- 4H-SiC (P63mc), Co on Si's site, 4H polytype, charge 0, spin 1/2, on the hexagonal site of Si, about Cs symmetry, nucleus: C with 3 Si at 1.87 to 1.89 Å and 1 Co at 1.93 Å, 1.93 Å from the atom with the most spin, mean of 2 alike: r2SCAN on HSE06 geometries (remark: may be spin-contaminated; in a test radical the isotropic part was over 25% off the all-electron value) A$_{iso}$(¹³C) -11.1 MHz, ¹³C anisotropic hyperfine parameter b (A∥ = a + 2b) -5.01 MHz